{"formula": "NiAl", "sg": "Pm-3m, cubic", "case": "H-O pair, with H interstitial and O substituting off-center for Ni,, CsCl structure type, 108-site supercell model, r = 2.47 Å, 2 common host neighbors, H next to 2 Ni and 2 Al, O next to 4 Al and 1 Ni", "xc": "r²SCAN", "off-centre shift of oxygen relative to its lattice site [Å]": 1.18}
{"formula": "Te diffusion along the Σ5(310)[001] STGB in fcc Rh", "xc": "r²SCAN", "remark": "this method missed its lab check", "solute segregation energy from the preferred site in bulk rhodium (negative for binding) [eV]": -1.05}